Sn2HgBi2 (P-1) by DFT-HSE06 => DOS within ~0.2 eV of E_F 0.413 states/eV per atom
HgTeCl (P-1), two-dimensional (2D) nanosheet, 1 layer by r²SCAN+D3(BJ)+SOC => energy of cleavage 0.4 J/m2
Sc3Pt2In (P4/mmm), (101) surface, 9.4 Å film by vdW-DF2 (remark: doubtful: it includes the strain energy of another functional's geometry) => E_surf 1.1 J/m2
Fe2PdAl2B2 (Cmmm), (100) surface plane, 5.8 Å film by DFT-r2SCAN => E_surf 2.5 J/m2
CaLaAgSe3 (P2_1/m), (001) surface plane, 17.9 Å film by N12-SX => EA 3.6 eV
B4P3Sb (Amm2), neutral Vac_P (site 1 of 2), 64-atom cell by r²SCAN+rVV10 (remark: doubtful: the moment doesn't fit the electron count, so bands are partly filled on this k-mesh) => net spin magnetisation per cell 0.500 μB, largest on-site spin moment 0.097 μB
SrPdF5 (C2/c), Au_Pd, 25% Au by AK13 (remark: doubtful: the moment doesn't fit the electron count, so bands are partly filled on this k-mesh) => net spin magnetisation per cell 0.678 μB, largest on-site spin moment 0.452 μB
NaBeP (P-6m2), (11-20) surface plane, 3.7 Å film by DFT (LDA) => EA 2.4 eV